1. gas-phase dissociation Te(NH2)(NHtBu)⁻ → Te(NH2)⁻ + NHtBu: ωB97M-V//ωB97X-D3(BJ) (remark: not checked against measurements) 0 K dissociation energy 0.81 eV
2. gas-phase dissociation ZrCl3(hfac)⁺ → ZrCl3⁺ + hfac, hfac: hexafluoroacetylacetonato: ωB97M-V//ωB97X-D3(BJ) (remark: not checked against measurements) 0 K dissociation energy 2.80 eV
3. gas-phase dissociation TeMePh⁺ → TePh + CH3⁺: ωB97M-V//ωB97X-D3(BJ) (remark: not checked against measurements) 0 K dissociation energy 4.41 eV
4. gas-phase dissociation RhCp(vtms)(CO)⁺ → Rh(vtms)(CO) + Cp⁺, vtms: vinyltrimethylsilane: ωB97M-V//ωB97X-D3(BJ) (remark: not checked against measurements) 0 K dissociation energy 5.00 eV
5. gas-phase dissociation SbH(tBu)2⁻ → Sb(tBu)2⁻ + H: ωB97M-V//ωB97X-D3(BJ) (remark: not checked against measurements; the ion is at best metastable) 0 K dissociation energy 1.26 eV
6. gas-phase dissociation Y(iPr)Cl2⁺ → Y(iPr)Cl⁺ + Cl: ωB97M-V//ωB97X-D3(BJ) (remark: not checked against measurements) 0 K dissociation energy 3.37 eV
7. gas-phase dissociation MnCp(CO)(PF3)⁻ → Mn(CO)(PF3) + Cp⁻: ωB97M-V//ωB97X-D3(BJ) (remark: not checked against measurements) 0 K dissociation energy 3.65 eV
8. gas-phase dissociation MgPhCl⁺ (rearranged) → MgPh⁺ + Cl: ωB97M-V//ωB97X-D3(BJ) (remark: not checked against measurements) 0 K dissociation energy 3.12 eV
9. gas-phase dissociation YCl2(NHtBu)⁺ (rearranged) → YCl2 + NHtBu⁺ (rearranged): ωB97M-V//ωB97X-D3(BJ) (remark: not checked against measurements) 0 K dissociation energy 1.04 eV
10. gas-phase dissociation CoCp(NCMe)⁻ → Co(NCMe)⁻ (as loosely held pieces) + Cp, NCMe: acetonitrile: ωB97M-V//ωB97X-D3(BJ) (remark: not checked against measurements; the ion may have a lower form) 0 K dissociation energy 3.82 eV
11. gas-phase dissociation SeCl(NEt2)⁺ → SeCl + NEt2⁺ (rearranged): ωB97M-V//ωB97X-D3(BJ) (remark: not checked against measurements; the ion is at best metastable) 0 K dissociation energy -0.59 eV
12. gas-phase dissociation Mg(EtCp)F⁻ → MgF + EtCp⁻: ωB97M-V//ωB97X-D3(BJ) (remark: not checked against measurements) 0 K dissociation energy 1.93 eV